r²SCAN run on triclinic Zr5CuS10 [P1, triclinic], (0 1 -1) surface plane, terminated by 5 S, with 5 Zr, 5 S and Cu beneath finished: electron work function = 5.22 eV